{"compound": "Cl8 Hg1 Mn2 Sn1", "space_group": "P2/m, monoclinic", "method": "r²SCAN+U+rVV10", "CBM effective mass [mₑ]": 1.30}